Simulation summary

According to PBEsol, a (100) slab of Ge<sub>3</sub>Si<sub>2</sub>C (No. 119) (d<sub>slab</sub> = 7.4 Å, hydrogen termination) has a valence band maximum below the vacuum level of 3.98 eV.
At the r2SCAN+D3(BJ) level, a sheet of Pt2PdSe6 (P-31m) (2 layers) shows a valence band maximum below the vacuum level of 5.20 eV.
According to MVS, a (110) slab of Sr<sub>2</sub>ZnPBi (No. 36) (8.5 Å slab) has a valence band maximum below the vacuum level of 2.67 eV.
According to HSE06, a neutral Mo vacancy defect (Vac<sub>Mo</sub>) in a sheet of CoTeMoO<sub>6</sub> (36 atoms/cell) (remark: not the ground state; doubtful) has a valence band maximum below the vacuum level of 7.52 eV.